{"formula": "NaCa₂BiO", "sg": "P4/mmm", "xc": "DFT-PBEsol", "elastic constant C13 [GPa]": 23.73, "elastic constant C33 [GPa]": 100.1, "elastic constant C44 [GPa]": 42.31, "Poisson's ratio (Hill average)": 0.186, "longitudinal speed of sound in a polycrystal [km/s]": 4.653, "transverse speed of sound in a polycrystal [km/s]": 2.890}